Simulation summary

1. Pd3Ag2Sb2 (R-3m): r2SCAN meta-GGA states at the Fermi level per eV per atom of its element (Pd 4d) 0.17, states at the Fermi level per eV per atom of its element (Ag 4d) 0.023, states at the Fermi level per eV per atom of its element (Sb 5s) 0.052, states at the Fermi level per eV per atom of its element (Sb 5p) 0.26
2. Hg2U (P6/mmm, no. 191): r2SCAN meta-GGA states at the Fermi level per eV per atom of its element (U 6d) 0.37, states at the Fermi level per eV per atom of its element (U 5f) 0.64, states at the Fermi level per eV per atom of its element (Hg 5d) 0.014
3. Al3Ru2La3 (C2/m, no. 12): r2SCAN meta-GGA states at the Fermi level per eV per atom of its element (La 5d) 0.40, states at the Fermi level per eV per atom of its element (La 4f) 0.073, states at the Fermi level per eV per atom of its element (Ru 4d) 0.48, states at the Fermi level per eV per atom of its element (Al 3p) 0.37
4. Al3ZnAg6 (P21/m, no. 11): r2SCAN meta-GGA states at the Fermi level per eV per atom of its element (Ag 4d) 0.050, states at the Fermi level per eV per atom of its element (Zn 3d) 0.006, states at the Fermi level per eV per atom of its element (Al 3p) 0.34
5. SrCoIn5 (P4/mmm): r2SCAN meta-GGA states at the Fermi level per eV per atom of its element (Sr 4d) 0.31, states at the Fermi level per eV per atom of its element (Co 3d) 0.85, states at the Fermi level per eV per atom of its element (In 5s) 0.042, states at the Fermi level per eV per atom of its element (In 5p) 0.22
6. NiMg3Sc4 (P4/mmm, no. 123): r2SCAN meta-GGA states at the Fermi level per eV per atom of its element (Sc 3d) 1.07, states at the Fermi level per eV per atom of its element (Ni 3d) 0.61
7. Ti4Hf2Ge3N3 (C2/c, no. 15): r2SCAN meta-GGA states at the Fermi level per eV per atom of its element (Hf 5d) 0.45, states at the Fermi level per eV per atom of its element (Ti 3d) 0.93, states at the Fermi level per eV per atom of its element (Ge 4s) 0.028, states at the Fermi level per eV per atom of its element (Ge 4p) 0.21, states at the Fermi level per eV per atom of its element (N 2p) 0.070
8. Pt3LaGe (I4mm, no. 107): r2SCAN meta-GGA states at the Fermi level per eV per atom of its element (La 5d) 0.62, states at the Fermi level per eV per atom of its element (La 4f) 0.098, states at the Fermi level per eV per atom of its element (Pt 5d) 0.28, states at the Fermi level per eV per atom of its element (Ge 4s) 0.082, states at the Fermi level per eV per atom of its element (Ge 4p) 0.40